Calculated properties

CH3CO on Ir(111) was studied in rev-vdW-DF2, where its d_min(C–Ir), adsorbate C to surface Ir equals 1.98 Å, its d_min(O–Ir), adsorbate O to surface Ir equals 2.14 Å, its C–H bond length in the adsorbate equals 1.10 Å, its adsorbate C–C bond length equals 1.50 Å and its C–O bond length in the adsorbate equals 1.27 Å.